At the hybrid DFT (HSE06) level, Bi₁₂MnO₂₀ (space group C2) shows a theoretical least direct gap of 2.54 eV and a theoretical band gap with spin-orbit coupling of 2.47 eV. According to hybrid DFT (HSE06), C18H12CuIN6S2 (space group P-1) has a theoretical least direct gap of 2.02 eV, a theoretical band gap with spin-orbit coupling of 1.95 eV and a theoretical least direct gap with spin-orbit coupling of 1.97 eV. According to hybrid DFT (HSE06), Ba4Ir3O10 (space group P21/c) has a theoretical least direct gap of 0.74 eV. At the hybrid DFT (HSE06) level, NiSO₃·6H₂O (space group R3) shows a theoretical least direct gap of 5.70 eV. According to r2SCAN+rVV10, Tl₃Sr₂PaS₆ (space group C2/m) has a theoretical least direct gap of 1.90 eV and a theoretical band gap with spin-orbit coupling of 1.69 eV. According to hybrid DFT (HSE06), KBeAmF₆ (space group P2₁/m) has a theoretical least direct gap of 3.83 eV. According to hybrid DFT (HSE06), HoHSe (space group P6̄m2) (remark: 4f levels left out) has a theoretical least direct gap of 2.73 eV. According to hybrid DFT (HSE06), NaPbPdO₄ (space group C2/c) has a theoretical least direct gap of 1.72 eV. According to hybrid DFT (HSE06), C₇H₉AuCl₂N (space group C2/m) has a theoretical least direct gap of 2.41 eV, a theoretical band gap with spin-orbit coupling of 2.28 eV and a theoretical least direct gap with spin-orbit coupling of 2.34 eV. At the hybrid DFT (HSE06) level, C₁₀H₁₈N₂O₆Zn₂ (space group P2₁/c) shows a theoretical least direct gap of 6.40 eV and a theoretical band gap with spin-orbit coupling of 6.40 eV. At the hybrid DFT (HSE06) level, LiNbIrAl (space group F4̄3m) shows a theoretical least direct gap of 1.53 eV, a theoretical band gap with spin-orbit coupling of 0.65 eV and a theoretical least direct gap with spin-orbit coupling of 1.42 eV. According to DFT (r2SCAN), K₃HgF₇ (space group Cm) has a theoretical least direct gap of 0.90 eV and a theoretical band gap with spin-orbit coupling of 0.82 eV. According to hybrid DFT (HSE06), CdAu₂Br₄ (space group I4̄2m) has a theoretical least direct gap of 1.67 eV, a theoretical band gap with spin-orbit coupling of 1.55 eV and a theoretical least direct gap with spin-orbit coupling of 1.55 eV. According to hybrid DFT (HSE06), C₁₁H₁₅Cl₂NO₂ (space group P2₁) has a theoretical least direct gap of 5.18 eV and a theoretical band gap with spin-orbit coupling of 5.18 eV. According to hybrid DFT (HSE06), NaScP2O7 (space group P21/c) has a theoretical least direct gap of 7.14 eV and a theoretical band gap with spin-orbit coupling of 7.14 eV. At the hybrid DFT (HSE06) level, LiPuO4 (space group P21/c) shows a theoretical least direct gap of 3.28 eV. At the r2SCAN+rVV10 level, CaMg₂SbAs (space group P3m1) shows a theoretical least direct gap of 1.63 eV and a theoretical band gap with spin-orbit coupling of 1.16 eV. At the hybrid DFT (HSE06) level, ZnBe₂Se₃ (space group Cc) shows a theoretical least direct gap of 3.83 eV, a theoretical band gap with spin-orbit coupling of 3.40 eV and a theoretical least direct gap with spin-orbit coupling of 3.82 eV. According to hybrid DFT (HSE06), C₁₆H₁₂CoN₈ (space group P1̄) has a theoretical least direct gap of 3.39 eV. At the hybrid DFT (HSE06) level, BaMo2(P2O7)2 (space group C2/c) shows a theoretical least direct gap of 3.90 eV. At the GW (G₀W₀@r2SCAN) level, Sr2Zr7O16 (space group R-3) shows a theoretical least direct gap of 6.27 eV, a quasiparticle weight at valence top of 0.76, a quasiparticle weight at conduction bottom of 0.81, a theoretical band gap with spin-orbit coupling of 6.13 eV and a theoretical least direct gap with spin-orbit coupling of 6.27 eV. According to hybrid DFT (HSE06), C₆H₉N₅Pd (space group P1̄) has a theoretical least direct gap of 4.66 eV and a theoretical band gap with spin-orbit coupling of 4.62 eV. At the hybrid DFT (HSE06) level, BaAg₂S₂ (space group Pnma) shows a theoretical least direct gap of 1.38 eV and a theoretical band gap with spin-orbit coupling of 1.37 eV. At the hybrid DFT (HSE06) level, Ca₂InAlS₅ (space group Cmc2₁) shows a theoretical least direct gap of 3.12 eV and a theoretical band gap with spin-orbit coupling of 3.05 eV. At the hybrid DFT (HSE06) level, Tl₂UCl₆ (space group C2/m) shows a theoretical least direct gap of 3.22 eV. At the hybrid DFT (HSE06) level, NaYTe₄O₁₀ (space group P4₂/nbc) shows a theoretical least direct gap of 4.50 eV, a theoretical band gap with spin-orbit coupling of 4.46 eV and a theoretical least direct gap with spin-orbit coupling of 4.46 eV. According to hybrid DFT (HSE06), Ti₂NiPdSn₂ (space group Pm) has a theoretical least direct gap of 0.56 eV, a theoretical band gap with spin-orbit coupling of 0.43 eV and a theoretical least direct gap with spin-orbit coupling of 0.55 eV. According to hybrid DFT (HSE06), Sr₂UTiS₆ (space group C2/m) has a theoretical least direct gap of 1.17 eV. According to r2SCAN+rVV10, C₁₅H₁₄O₂ (space group P1̄) has a theoretical least direct gap of 2.54 eV. According to DFT (r2SCAN), YP₇ (space group P2₁/c) has a theoretical least direct gap of 0.93 eV. At the hybrid DFT (HSE06) level, Ba2ZnNpS5 (space group Cmc21) shows a theoretical least direct gap of 2.47 eV. According to hybrid DFT (HSE06), Ba₇B₄S₁₃ (space group C2/c) has a theoretical least direct gap of 3.40 eV and a theoretical band gap with spin-orbit coupling of 3.39 eV.